Simulation summary

Within hybrid DFT (HSE06), an N dangling bond (backed by two Si) with added H near the interface of SiO2 on Si3N4 (model 2) (within non-crystalline Si3N4, 1.2 Å from interface no. 2) (remark: one site in one model; one charge is only metastable; a lower structure may be missing; this method missed its lab check) is found to have a transition level above valence band of amorphous Si3N4 (+1/0) of -1.59 eV.